Crystal, System, Method, Remark, Thermodynamic energy threshold E_thr at 0 K [eV]
dissociative attachment process e + MoBr₂ → Br⁻ + MoBr in the gas phase, -, ωB97M-V//ωB97X-D3(BJ), not checked against measurements, -0.01
gas-phase ion-pair formation e⁻ + Cu(acac)(CNMe) → Cu(CNMe)⁺ + acac⁻ + e⁻, "CNMe: methyl isocyanide, acac: acetylacetonato", r2SCAN-D4//ωB97X-D3(BJ), not checked against measurements, 7.65
dissociative attachment process e + PH₂Br → H⁻ + PHBr in the gas phase, -, B2GP-PLYP-D3(BJ)//ωB97X-D3(BJ), not checked against measurements, 2.65
dissociative attachment process e + Ta(SiCl₃)Cl₄ → Cl⁻ + Ta(SiCl₃)Cl₃ in the gas phase, -, r2SCAN-D4//ωB97X-D3(BJ), not checked against measurements, 0.29
gas-phase dissociative electron attachment e⁻ + SiF3(OEt) → SiF2(OEt) + F⁻, -, CCSD(T)//ωB97X-D3(BJ), not checked against measurements, 3.76
gas-phase ion-pair formation e⁻ + Mo(NCMe) → Mo⁻ + MeCN⁺ + e⁻, NCMe: acetonitrile, PBE0-D3(BJ)//ωB97X-D3(BJ), not checked against measurements, 12.17
gas-phase dissociative electron attachment e⁻ + MeNHNH2 → CH3NHNH + H⁻, parent molecule: methylhydrazine, PBE0-D3(BJ)//ωB97X-D3(BJ), not checked against measurements, 2.65
electron-impact ion-pair formation from gas-phase MnBr(CO)₂ giving Mn(CO)₂⁺ and Br⁻, -, B2GP-PLYP-D3(BJ)//ωB97X-D3(BJ), not checked against measurements; spin-contaminated, 6.60
gas-phase electron-impact dissociative ionization e + Mo(CO)₂(NO) → Mo(CO)₂⁺ + NO + 2e, -, B2GP-PLYP-D3(BJ)//ωB97X-D3(BJ), not checked against measurements; spin-contaminated, 9.70
gas-phase dissociative electron attachment e⁻ + SiF3(SMe) → SiF2(SMe)⁻ + F, -, B2GP-PLYP-D3(BJ)//ωB97X-D3(BJ), not checked against measurements, 4.66
gas-phase dissociative ionization e⁻ + TaCl3(OiPr) → TaCl3⁺ + OiPr + 2 e⁻, -, ωB97M-V//ωB97X-D3(BJ), not checked against measurements, 12.24
gas-phase dissociative electron attachment e⁻ + SiCl2(NMe3) → SiCl(NMe3) + Cl⁻, -, PBE0-D3(BJ)//ωB97X-D3(BJ), not checked against measurements, 0.85
the gas-phase dissociative electron attachment e⁻ + SiH3(OMe) → SiH3⁻ + OCH3, -, ωB97M-V//ωB97X-D3(BJ), not checked against measurements, 3.24
the gas-phase dissociative electron attachment e⁻ + Se(SiH3)Cl → Se(SiH3)⁻ + Cl, -, r2SCAN-D4//ωB97X-D3(BJ), not checked against measurements, -0.11
gas-phase dissociative electron attachment e⁻ + SiF2(SMe) → SiF(SMe)⁻ + F, -, ωB97M-V//ωB97X-D3(BJ), not checked against measurements, 4.02
"dissociative electron ionisation of an isolated POCl₂ molecule into POCl⁺, atomic chlorine and 2 outgoing electrons", -, PBE0-D3(BJ)//ωB97X-D3(BJ), not checked against measurements, 12.76
the gas-phase dissociative electron attachment e⁻ + Al(SH) → Al + SH⁻, -, PBE0-D3(BJ)//ωB97X-D3(BJ), not checked against measurements, 1.64
the gas-phase ion-pair formation e⁻ + Ti(OMe)3(SMe) → Ti(OMe)2(SMe)⁺ + OCH3⁻ + e⁻, -, ωB97M-V//ωB97X-D3(BJ), not checked against measurements, 9.33
gas-phase dissociative ionization e⁻ + Si(NMe2)(OMe)2 → Si(NMe2)(OMe) + OCH3⁺ (rearranged) + 2 e⁻, -, ωB97M-V//ωB97X-D3(BJ), not checked against measurements, 9.74
gas-phase dissociative ionization e⁻ + SnMe3(iPr) → SnMe3⁺ + iPr + 2 e⁻, -, B2GP-PLYP-D3(BJ)//ωB97X-D3(BJ), not checked against measurements, 8.93
gas-phase dissociative ionization e⁻ + IrCp(CO)(NMe3) → IrCp(NMe3)⁺ (rearranged) + CO + 2 e⁻, -, B2GP-PLYP-D3(BJ)//ωB97X-D3(BJ), not checked against measurements, 8.41
gas-phase ion-pair formation e⁻ + ZnMe(NC4H8) → ZnMe⁻ + NC4H8⁺ (rearranged) + e⁻, ligand: pyrrolidino, B2GP-PLYP-D3(BJ)//ωB97X-D3(BJ), not checked against measurements, 7.38
gas-phase dissociative electron attachment e⁻ + GeMeBr → GeMe⁻ + Br, -, B2GP-PLYP-D3(BJ)//ωB97X-D3(BJ), not checked against measurements, 2.83
the gas-phase dissociative ionization e⁻ + SnH2Br2 → SnH2Br + Br⁺ + 2 e⁻, -, PBE0-D3(BJ)//ωB97X-D3(BJ), not checked against measurements, 15.05